Calculated properties

Formula & Space group & Theory & Incompressibility [GPa] \\
\hline
YLu3S3O4 & Amm2 & MACE-MPA-0 (machine-learned potential) & 94 \\
Ti$_{4}$Ru$_{5}$Al intermetallic & P4/mmm & hybrid DFT (HSE06) & 241 \\
strontium palladium manganese germanide SrPdMnGe$_{2}$ & I$\bar{4}$m2 & DFT (PBEsol) & 79 \\
Ta4TiWMo10 & Cmmm & PET-OMat-S (machine-learned potential) & 229 \\
CoAl$_{12}$ intermetallic & Im$\bar{3}$ & MACE-MPA-0 (machine-learned potential) & 81 \\
Zr2InGa2 & P4/mbm & DFT (PBEsol) & 116 \\
La$_{2}$YLuO$_{4}$Te$_{2}$ & Amm2 & DFT (PBEsol) & 80 \\
MgHg$_{2}$Hf$_{3}$Ti$_{3}$Ag$_{3}$ & Cmm2 & DFT (r2SCAN) & 104 \\